Simulation summary

Be2Zn3Se3Te2 in Cm; PET-OMAD-S+D3(BJ) (machine-learned potential); lowest zone-center optical phonon frequency (negative if imaginary) 51.36 cm⁻¹
GeSi8C in R3m; HSE06; lowest zone-center optical phonon frequency (negative if imaginary) 75.00 cm⁻¹